At the Boltzmann equation in r2SCAN+U level, F$_{7}$LiO$_{5}$V$_{4}$ (#1) (remark: without scattering by spins) shows a ratio of the best direction's lattice thermal conductivity to the worst's at 300 K by the Boltzmann equation in r2SCAN+U of 1.32, a lattice thermal conductivity in its worst direction at 300 K by the Boltzmann equation in r2SCAN+U of 3.79 W/(m K), a mean lattice thermal conductivity at 300 K by the Boltzmann equation in r2SCAN+U of 4.31 W/(m K) and a mean lattice thermal conductivity in r2SCAN+U at 300 K in grains of 50 nm of 3.0 W/(m K).
At the Boltzmann equation in r2SCAN+U level, MnNdO$_{4}$ (#141) (remark: without scattering by spins) shows a ratio of the best direction's lattice thermal conductivity to the worst's at 300 K by the Boltzmann equation in r2SCAN+U of 1.36, a lattice thermal conductivity in its worst direction at 300 K by the Boltzmann equation in r2SCAN+U of 8.46 W/(m K) and a mean lattice thermal conductivity in r2SCAN+U at 300 K of 9.48 W/(m K).
At the Boltzmann equation in r2SCAN+U level, MgO$_{9}$V$_{4}$ (#85) (remark: without scattering by spins) shows a ratio of the best direction's lattice thermal conductivity to the worst's at 300 K by the Boltzmann equation in r2SCAN+U of 1.56, a lattice thermal conductivity in its worst direction at 300 K by the Boltzmann equation in r2SCAN+U of 1.31 W/(m K) and a mean lattice thermal conductivity in r2SCAN+U at 300 K of 1.80 W/(m K).
According to Boltzmann equation in r2SCAN+U, As$_{2}$NiO$_{4}$ (#135) (remark: without scattering by spins) has a ratio of the best direction's lattice thermal conductivity to the worst's at 300 K by the Boltzmann equation in r2SCAN+U of 1.83, a lattice thermal conductivity in its worst direction at 300 K by the Boltzmann equation in r2SCAN+U of 5.37 W/(m K), a mean lattice thermal conductivity at 300 K by the Boltzmann equation in r2SCAN+U of 6.86 W/(m K) and a mean lattice thermal conductivity in r2SCAN+U at 300 K in grains of 20 nm of 2.77 W/(m K).
At the Boltzmann equation in r2SCAN+U level, Ba$_{2}$Cu$_{2}$O$_{10}$PtSrY$_{2}$ (#12) (remark: without scattering by spins) shows a ratio of the best direction's lattice thermal conductivity to the worst's at 300 K by the Boltzmann equation in r2SCAN+U of 1.51, a lattice thermal conductivity in its worst direction at 300 K by the Boltzmann equation in r2SCAN+U of 2.92 W/(m K), a mean lattice thermal conductivity at 300 K by the Boltzmann equation in r2SCAN+U of 3.85 W/(m K) and a mean lattice thermal conductivity in r2SCAN+U at 300 K in grains of 50 nm of 2.5 W/(m K).
At the Boltzmann equation in r2SCAN+U level, MgO$_{4}$V$_{2}$ (#88) (remark: without scattering by spins) shows a ratio of the best direction's lattice thermal conductivity to the worst's at 300 K by the Boltzmann equation in r2SCAN+U of 1.04, a lattice thermal conductivity in its worst direction at 300 K by the Boltzmann equation in r2SCAN+U of 34.83 W/(m K) and a mean lattice thermal conductivity in r2SCAN+U at 300 K of 35.31 W/(m K).
At the Boltzmann equation in r2SCAN+U level, CaO$_{2}$V (#166) (remark: without scattering by spins) shows a ratio of the best direction's lattice thermal conductivity to the worst's at 300 K by the Boltzmann equation in r2SCAN+U of 1.23, a lattice thermal conductivity in its worst direction at 300 K by the Boltzmann equation in r2SCAN+U of 26.99 W/(m K) and a mean lattice thermal conductivity at 300 K by the Boltzmann equation in r2SCAN+U of 31.05 W/(m K).
At the Boltzmann equation in r2SCAN+U level, LaMnInO5 (Pbam) (remark: without scattering by spins) shows a ratio of the best direction's lattice thermal conductivity to the worst's at 300 K by the Boltzmann equation in r2SCAN+U of 1.52, a lattice thermal conductivity in its worst direction at 300 K by the Boltzmann equation in r2SCAN+U of 6.87 W/(m K) and a mean lattice thermal conductivity in r2SCAN+U at 300 K of 8.36 W/(m K).
According to Boltzmann equation in r2SCAN+U, CuMn$_{2}$O$_{8}$P$_{2}$ (#2) (remark: without scattering by spins) has a ratio of the best direction's lattice thermal conductivity to the worst's at 300 K by the Boltzmann equation in r2SCAN+U of 1.52, a lattice thermal conductivity in its worst direction at 300 K by the Boltzmann equation in r2SCAN+U of 5.50 W/(m K) and a mean lattice thermal conductivity in r2SCAN+U at 300 K of 6.95 W/(m K).
At the Boltzmann equation in r2SCAN+U level, As$_{2}$CuO$_{8}$Sr$_{2}$ (#12) (remark: without scattering by spins) shows a ratio of the best direction's lattice thermal conductivity to the worst's at 300 K by the Boltzmann equation in r2SCAN+U of 1.24, a lattice thermal conductivity in its worst direction at 300 K by the Boltzmann equation in r2SCAN+U of 1.53 W/(m K) and a mean lattice thermal conductivity in r2SCAN+U at 300 K of 1.75 W/(m K).
At the Boltzmann equation in r2SCAN+U level, NiMnV4O12 (C2) (remark: without scattering by spins) shows a ratio of the best direction's lattice thermal conductivity to the worst's at 300 K by the Boltzmann equation in r2SCAN+U of 1.83, a lattice thermal conductivity in its worst direction at 300 K by the Boltzmann equation in r2SCAN+U of 2.05 W/(m K) and a mean lattice thermal conductivity in r2SCAN+U at 300 K of 2.69 W/(m K).
At the Boltzmann equation in r2SCAN+U level, O$_{3}$TiV (#161) (remark: without scattering by spins) shows a ratio of the best direction's lattice thermal conductivity to the worst's at 300 K by the Boltzmann equation in r2SCAN+U of 1.20, a lattice thermal conductivity in its worst direction at 300 K by the Boltzmann equation in r2SCAN+U of 14.05 W/(m K) and a mean lattice thermal conductivity in r2SCAN+U at 300 K of 14.98 W/(m K).
At the Boltzmann equation in r2SCAN+U level, Ni$_{2}$O$_{7}$V$_{2}$ (#14) (remark: without scattering by spins) shows a ratio of the best direction's lattice thermal conductivity to the worst's at 300 K by the Boltzmann equation in r2SCAN+U of 1.19, a lattice thermal conductivity in its worst direction at 300 K by the Boltzmann equation in r2SCAN+U of 7.48 W/(m K) and a mean lattice thermal conductivity in r2SCAN+U at 300 K of 8.41 W/(m K).
According to Boltzmann equation in r2SCAN+U, gamma-Ni$_{2}$O$_{4}$Si (remark: without scattering by spins) has a ratio of the best direction's lattice thermal conductivity to the worst's at 300 K by the Boltzmann equation in r2SCAN+U of 1.00, a lattice thermal conductivity in r2SCAN+U at 300 K in the worst direction of 28.49 W/(m K) and a mean lattice thermal conductivity at 300 K by the Boltzmann equation in r2SCAN+U of 28.49 W/(m K).
According to Boltzmann equation in r2SCAN+U, YMn2O5 (Pbam) (remark: without scattering by spins) has a ratio of the best direction's lattice thermal conductivity to the worst's at 300 K by the Boltzmann equation in r2SCAN+U of 1.71, a lattice thermal conductivity in its worst direction at 300 K by the Boltzmann equation in r2SCAN+U of 8.01 W/(m K) and a mean lattice thermal conductivity in r2SCAN+U at 300 K of 10.9 W/(m K).
According to Boltzmann equation in r2SCAN+U, olivine GeMn$_{2}$O$_{4}$ (remark: without scattering by spins) has a ratio of the best direction's lattice thermal conductivity to the worst's at 300 K by the Boltzmann equation in r2SCAN+U of 2.03, a lattice thermal conductivity in r2SCAN+U at 300 K in the worst direction of 2.31 W/(m K) and a mean lattice thermal conductivity at 300 K by the Boltzmann equation in r2SCAN+U of 3.81 W/(m K).
According to Boltzmann equation in r2SCAN+U, orthorhombic As$_{2}$Ni$_{3}$O$_{8}$ (remark: without scattering by spins) has a ratio of the best direction's lattice thermal conductivity to the worst's at 300 K by the Boltzmann equation in r2SCAN+U of 1.28, a lattice thermal conductivity in its worst direction at 300 K by the Boltzmann equation in r2SCAN+U of 13.02 W/(m K) and a mean lattice thermal conductivity in r2SCAN+U at 300 K of 14.84 W/(m K).
At the Boltzmann equation in r2SCAN+U level, CuNa$_{4}$O$_{3}$ (#9) (remark: without scattering by spins) shows a ratio of the best direction's lattice thermal conductivity to the worst's at 300 K by the Boltzmann equation in r2SCAN+U of 1.23, a lattice thermal conductivity in its worst direction at 300 K by the Boltzmann equation in r2SCAN+U of 1.04 W/(m K), a mean lattice thermal conductivity at 300 K by the Boltzmann equation in r2SCAN+U of 1.16 W/(m K) and a mean lattice thermal conductivity in r2SCAN+U at 300 K in grains of 50 nm of 1.1 W/(m K).
According to Boltzmann equation in r2SCAN+U, Ba$_{2}$NiO$_{6}$U (#225) (remark: without scattering by spins) has a ratio of the best direction's lattice thermal conductivity to the worst's at 300 K by the Boltzmann equation in r2SCAN+U of 1.00, a lattice thermal conductivity in its worst direction at 300 K by the Boltzmann equation in r2SCAN+U of 4.59 W/(m K), a mean lattice thermal conductivity at 300 K by the Boltzmann equation in r2SCAN+U of 4.59 W/(m K) and a mean lattice thermal conductivity in r2SCAN+U at 300 K in grains of 50 nm of 3.3 W/(m K).
According to Boltzmann equation in r2SCAN+U, Fe$_{2}$GeO$_{5}$ (#2) (remark: without scattering by spins) has a ratio of the best direction's lattice thermal conductivity to the worst's at 300 K by the Boltzmann equation in r2SCAN+U of 1.38, a lattice thermal conductivity in its worst direction at 300 K by the Boltzmann equation in r2SCAN+U of 7.20 W/(m K) and a mean lattice thermal conductivity in r2SCAN+U at 300 K of 8.30 W/(m K).
According to Boltzmann equation in r2SCAN+U, O$_{8}$TiV$_{3}$ (#1) (remark: without scattering by spins) has a ratio of the best direction's lattice thermal conductivity to the worst's at 300 K by the Boltzmann equation in r2SCAN+U of 1.31, a lattice thermal conductivity in its worst direction at 300 K by the Boltzmann equation in r2SCAN+U of 6.25 W/(m K) and a mean lattice thermal conductivity in r2SCAN+U at 300 K of 7.06 W/(m K).
At the Boltzmann equation in r2SCAN+U level, AlCa$_{2}$CrO$_{5}$ (#46) (remark: without scattering by spins) shows a ratio of the best direction's lattice thermal conductivity to the worst's at 300 K by the Boltzmann equation in r2SCAN+U of 1.17, a lattice thermal conductivity in its worst direction at 300 K by the Boltzmann equation in r2SCAN+U of 4.49 W/(m K) and a mean lattice thermal conductivity in r2SCAN+U at 300 K of 4.98 W/(m K).
According to Boltzmann equation in r2SCAN+U, orthorhombic Ba1 Ni1 O5 Y2 (Immm, orthorhombic) (remark: without scattering by spins) has a ratio of the best direction's lattice thermal conductivity to the worst's at 300 K by the Boltzmann equation in r2SCAN+U of 1.49, a lattice thermal conductivity in its worst direction at 300 K by the Boltzmann equation in r2SCAN+U of 2.67 W/(m K) and a mean lattice thermal conductivity at 300 K by the Boltzmann equation in r2SCAN+U of 3.34 W/(m K).
According to Boltzmann equation in r2SCAN+U, MnO$_{3}$Ti-II (remark: without scattering by spins) has a ratio of the best direction's lattice thermal conductivity to the worst's at 300 K by the Boltzmann equation in r2SCAN+U of 1.03, a lattice thermal conductivity in its worst direction at 300 K by the Boltzmann equation in r2SCAN+U of 7.41 W/(m K) and a mean lattice thermal conductivity in r2SCAN+U at 300 K of 7.54 W/(m K).